Computed values

Calculations on an O atom (bonded to 2 Ga at 1.76 to 1.79 Å) in low-density amorphous InGaZnO4 (5.24 g/cm³) (undefected host, quenched structure no. 3) with r2SCAN with semicore states (remark: such values missed their lab check; a learned potential made the glass) yield a C_Q(¹⁷O) of -5.43 MHz.